First-principles data

crystal	space group	theory	calculated band gap [eV]
orthorhombic In2PAs	No. 26	DFT-HSE06	0.90